Calculated properties

compound, system, theory, remark, reaction threshold energy from thermochemistry at 0 K [eV]
gas-phase dissociative electron attachment e⁻ + NiCl2(SMe2) → NiCl2⁻ + Me2S, -, CCSD(T)//ωB97X-D3(BJ), not checked against measurements, -1.92
gas-phase dissociative electron attachment e⁻ + c-C4H3F5 → C4H2F5 (SMILES FC1[CH]C(F)(F)C1(F)F) + H⁻, "parent molecule: 1,1,2,2,3-pentafluorocyclobutane", CCSD(T)//ωB97X-D3(BJ), not checked against measurements, 3.70
gas-phase dissociative ionization e⁻ + Ti(NMe2)3(O2CH) → Ti(NMe2)2(O2CH)⁺ + NMe2 + 2 e⁻, -, r²SCAN-D4//ωB97X-D3(BJ), not checked against measurements, 8.71
gas-phase dissociative ionization e⁻ + AlF3(PMe3) → AlF3 + PMe3⁺ + 2 e⁻, -, CCSD(T)//ωB97X-D3(BJ), not checked against measurements, 9.32
gas-phase dissociative electron attachment e⁻ + Fe(CO)3(thf) → Fe(CO)2(thf)⁻ + CO, thf: tetrahydrofuran, PBE0-D3(BJ)//ωB97X-D3(BJ), not checked against measurements; a ground state's spin is unsure, 1.33
gas-phase dissociative ionization e⁻ + MnCp(CO)2(N2) → MnCp(CO)(N2) + CO⁺ + 2 e⁻, -, ωB97M-V//ωB97X-D3(BJ), the double hybrid and the other functionals disagree; a ground state's spin is unsure, 15.78
gas-phase CO⁺ formation via e⁻ + Mn(SiH3)(CO)5 → Mn(SiH3)(CO)4 + CO⁺ + 2e⁻, -, B2GP-PLYP-D3(BJ)//ωB97X-D3(BJ), not checked against measurements, 16.41
gas-phase ion-pair formation e⁻ + TeH(NHtBu) → Te(NHtBu)⁺ + H⁻ + e⁻, -, PBE0-D3(BJ)//ωB97X-D3(BJ), not checked against measurements; a ground state's spin is unsure, 9.33
gas-phase ion-pair formation e⁻ + HfH(NMe2) → HfH⁻ + NMe2⁺ (rearranged) + e⁻, -, r²SCAN-D4//ωB97X-D3(BJ), not checked against measurements; the spin-orbit correction may lower a closed shell slightly too much, 9.49
gas-phase ion-pair formation e⁻ + SbH(tBu)2 → SbH(tBu)⁻ + tBu⁺ + e⁻, -, r²SCAN-D4//ωB97X-D3(BJ), not checked against measurements, 7.33
gas-phase dissociative ionization e⁻ + Ir(iPr-amd)(C2H4) → Ir(iPr-amd)⁺ + C2H4 + 2 e⁻, "iPr-amd: N,N'-diisopropylacetamidinato", B2GP-PLYP-D3(BJ)//ωB97X-D3(BJ), not checked against measurements, 8.50
gas-phase ion-pair formation e⁻ + TiCp(NMe2) → Ti(NMe2)⁺ + Cp⁻ + e⁻, -, CCSD(T)//ωB97X-D3(BJ), not checked against measurements, 8.72
gas-phase ion-pair formation e⁻ + SbMe2(NEt2) → SbMe(NEt2)⁺ + CH3⁻ + e⁻, -, B2GP-PLYP-D3(BJ)//ωB97X-D3(BJ), not checked against measurements, 8.55
gas-phase dissociative ionization e⁻ + MoO2(NMe2)2 → MoO2(NMe2) + NMe2⁺ (rearranged) + 2 e⁻, -, ωB97M-V//ωB97X-D3(BJ), not checked against measurements, 9.01
gas-phase dissociative ionization e⁻ + ScEt3 → ScEt2 + C2H5⁺ + 2 e⁻, -, ωB97M-V//ωB97X-D3(BJ), not checked against measurements, 10.91
gas-phase dissociative ionization e⁻ + Zr(NHtBu)(OMe)3 → Zr(NHtBu)(OMe)2 + OCH3⁺ (rearranged) + 2 e⁻, -, r²SCAN-D4//ωB97X-D3(BJ), not checked against measurements, 12.04